* Sb5Te4 in P-3m1: r2SCAN+D4 modulus of rigidity (G) 9 GPa, Young modulus 25 GPa
* Cu6Cr3RhMo4O24 in C2/c: r2SCAN meta-GGA modulus of rigidity (G) 114 GPa, Young modulus 291 GPa
* RbPO3 in P2_1/c: r2SCAN+rVV10 modulus of rigidity (G) 16 GPa, Young modulus 41 GPa
* CuAlSiO4 in R3: r2SCAN+U modulus of rigidity (G) 40 GPa, Young modulus 109 GPa
* MgCoIn2 in P4_2/mnm: DFT (PBEsol) modulus of rigidity (G) 44 GPa, Young modulus 113 GPa
* LiRuO3 in R3c: r2SCAN meta-GGA modulus of rigidity (G) 99 GPa, Young modulus 247 GPa
* Hf3Ti2B8Sb in P-6m2: r2SCAN meta-GGA modulus of rigidity (G) 170 GPa, Young modulus 404 GPa
* Be2B3N7 in P-62m: r2SCAN+rVV10 modulus of rigidity (G) 83 GPa, Young modulus 205 GPa
* Li2PdSi in F-43m: r2SCAN meta-GGA modulus of rigidity (G) 46 GPa, Young modulus 119 GPa
* Tl2RuO4 in Pnma: r2SCAN meta-GGA modulus of rigidity (G) 7 GPa, Young modulus 18 GPa
* NbZn2Ga in P4_2/mmc: r2SCAN meta-GGA modulus of rigidity (G) 89 GPa, Young modulus 220 GPa
* Zn2SnSi2As2Se in P-4m2: r2SCAN meta-GGA modulus of rigidity (G) 39 GPa, Young modulus 98 GPa
* AcNiGe3 in I4mm: DFT (PBEsol) modulus of rigidity (G) 55 GPa, Young modulus 139 GPa
* K6AlO3 in P-1: r2SCAN meta-GGA modulus of rigidity (G) 3 GPa, Young modulus 8 GPa
* TeS4O14 in P21/c: r2SCAN+rVV10 modulus of rigidity (G) 16 GPa, Young modulus 38 GPa
* MnAl4C2 in C2/m: r2SCAN meta-GGA modulus of rigidity (G) 68 GPa, Young modulus 167 GPa
* CsCo2S2 in I4/mmm: r2SCAN meta-GGA modulus of rigidity (G) 30 GPa, Young modulus 75 GPa
* GaPON2 in P2_1: r2SCAN meta-GGA modulus of rigidity (G) 70 GPa, Young modulus 166 GPa
* CaMn4O5 in I-4: r2SCAN+U modulus of rigidity (G) 24 GPa, Young modulus 67 GPa
* HfTaN in P4/nmm: r2SCAN meta-GGA modulus of rigidity (G) 124 GPa, Young modulus 317 GPa
* ordered Mg0.25Zn0.75Se in I-42m: r2SCAN meta-GGA modulus of rigidity (G) 26 GPa, Young modulus 68 GPa
* ordered LiIn0.5Al0.5 in Pmma: r2SCAN meta-GGA modulus of rigidity (G) 34 GPa, Young modulus 82 GPa
* MgHf4TiCo5Sb5Te in P3m1: r2SCAN meta-GGA modulus of rigidity (G) 69 GPa, Young modulus 174 GPa
* Si5N6 in P2_1/m: r2SCAN meta-GGA modulus of rigidity (G) 67.3 GPa, Young modulus 168 GPa